Computed values

wesselsite (strontium copper tetrasilicate), at 300 K by DFT-r2SCAN => κL 1.8 W m-1 K-1, κL (isotopically pure) 1.8 W m-1 K-1, lattice thermal conductivity at a grain size of 100 nm 1.8 W m-1 K-1, thermal diffusivity α (lattice only) 0.91 mm²/s, heat-capacity-weighted mean anharmonic linewidth relative to frequency (%) 3.4
Ni2PtCu3 (R-3m, no. 166) by r2SCAN + SOC => Pt orbital magnetic moment (spin quantization axis along c) 0.028 Bohr magnetons
Zr3Ir2CuGa2Al (Amm2, no. 38), 193Ir Mössbauer spectroscopy by DFT-r2SCAN => quadrupole splitting ΔEQ of Ir 6.28 mm/s, main component Vzz of the EFG tensor at Ir 40.5 ×10²¹ V/m², quadrupole asymmetry parameter for iridium 0.20
Ti2Ni2AlBi (I-42d, no. 122), missing Ti atom by DFT-HSE06 => (3-/4-) level relative to the valence band maximum 0.60 eV, (3-/4-) level's depth below the conduction band minimum 0.06 eV
AcAu3Sc4O12 (Im-3, no. 204) by DFT-r2SCAN => main component Vzz of the EFG tensor at Au 7.54 ×10²¹ V/m², quadrupole asymmetry parameter for gold 0.67, unsigned quadrupole coupling constant (QCC) of Au 99.7 MHz, highest Au NQR frequency 53.4 MHz
albite (NaAlSi3O8), at 300 K by DFT-r2SCAN => lattice thermal conductivity κL in the a direction 2.0 W m-1 K-1; vs experiment: thermal conductivity 2.2 W/(m K) (albite)
Li3CuFe3O8 (R-3m, no. 166) by DFT-HSE06 => calculated VBM–CBM gap 0.33 eV
Mn4Au2CN (P-3m1) by DFT-r2SCAN => main component Vzz of the EFG tensor at Au -8.25 ×10²¹ V/m², quadrupole asymmetry parameter for gold 0.79, unsigned quadrupole coupling constant (QCC) of Au 109 MHz, highest Au NQR frequency 60.0 MHz, quadrupole asymmetry parameter for carbon 0.22
As2SeS2 (P21/c, no. 14) by HSE06 + SOC => σ/τ (no doping, second principal direction, T = 900 K) 8.9e-05 ×10¹⁸ per Ω m s, undoped electrical conductivity normalised by relaxation time τ (third principal axis, 900 K) 6.7e-05 ×10¹⁸ per Ω m s
Y2TaIr4Ga3 (P-4m2) by DFT-r2SCAN => main component Vzz of the EFG tensor at Ta 2.12 ×10²¹ V/m², unsigned quadrupole coupling constant (QCC) of Ta 163 MHz, highest Ta NQR frequency 34.9 MHz
Cs3LiMn2Br9 (P-3m1, no. 164) by DFT-r2SCAN => total magnon bandwidth W_mag 81 meV, spin-wave stiffness 184 meV Å², exchange constant A 1.5 pJ/m
Pd3Au2Ga8 (Cmmm, no. 65) by DFT-r2SCAN => main component Vzz of the EFG tensor at Au 6.05 ×10²¹ V/m², quadrupole asymmetry parameter for gold 0.08, unsigned quadrupole coupling constant (QCC) of Au 80.0 MHz, highest Au NQR frequency 40.0 MHz